Calculated properties

When AuZn [#221] (lattice fixed to that of AuCu) is calculated with r²SCAN, the density of states within about 0.2 eV of the Fermi level is 0.214 states/eV per atom and the mean Fermi velocity is 16.05 10⁵ m/s. We ran LDA on Ag8Ga [#139] and found that its density of states within about 0.2 eV of the Fermi level is 0.283 states/eV per atom. When Ti4TaCo3 [#123] is calculated with rMS-RPBEl, the density of states within about 0.2 eV of the Fermi level is 1.008 states/eV per atom. When Hf2VW [#225] is calculated with r2SCAN+D3(BJ), the density of states within about 0.2 eV of the Fermi level is 1.077 states/eV per atom, the mean Fermi velocity is 3.964 10⁵ m/s, the spin polarisation near the Fermi level is 25.51 % and the largest spin moment on one atom is 2.417 μB. We ran r2SCAN+D3(BJ)-ATM on CaCu2Al [P63/mmc] and found that its density of states within about 0.2 eV of the Fermi level is 0.416 states/eV per atom. We ran HSE06 on Pd2AuIn4 [#12] (+3% [010]/[001] shear strain) and found that its density of states within about 0.2 eV of the Fermi level is 0.345 states/eV per atom, its energy relative to the unstrained cell is 2.414 meV/atom and its shear stress is 1.091 GPa. When YbRu2P2 [#139] is calculated with r2SCAN+rVV10, the density of states within about 0.2 eV of the Fermi level is 0.665 states/eV per atom. We ran BEEF-vdW on CaLaYZn [#139] and found that its density of states within about 0.2 eV of the Fermi level is 1.287 states/eV per atom. We ran r2SCAN+rVV10 on Au3Ag3Sn2 [#187] and found that its density of states within about 0.2 eV of the Fermi level is 0.251 states/eV per atom. When TiZn2Sb [P4/mmm] is calculated with HISS, the density of states within about 0.2 eV of the Fermi level is 0.454 states/eV per atom. When Pd2PtCu [P4/mmm] (on the lattice of Pd2PtAu) is calculated with r2SCAN+rVV10, the density of states within about 0.2 eV of the Fermi level is 1.485 states/eV per atom and the mean Fermi velocity is 2.581 10⁵ m/s. When In4NAs3 [#156] (under an applied pressure of 3 GPa) is calculated with r²SCAN, the density of states within about 0.2 eV of the Fermi level is 0.070 states/eV per atom.